First-principles data

crystal & functional & remark & result \\
\hline
hexagonal NbSi$_2$(0001) on a cubic CdSe(110) substrate & r2SCAN+rVV10 & this method failed a lab check: work of separation & work of separation W$_{sep}$ 1.12 J/m² \\
tetragonal Fe$_2$B(101) on an enargite-type Cu$_3$PSe$_4$(110) substrate & r2SCAN+rVV10 & this method failed a lab check: work of separation & work of separation W$_{sep}$ 1.77 J/m² \\
cubic SiGe(110) on a cubic Rb$_2$S(110) substrate & r2SCAN+rVV10 & - & work of separation W$_{sep}$ 0.86 J/m²; smallest cross-interface atomic separation 2.19 angstrom; interface dipole 3.67 eV \\
orthorhombic SiS$_2$(010) on a monoclinic As$_2$Te$_3$(001) substrate & r2SCAN+rVV10 & - & work of separation W$_{sep}$ 0.21 J/m²; smallest cross-interface atomic separation 3.46 angstrom; interface dipole -0.12 eV \\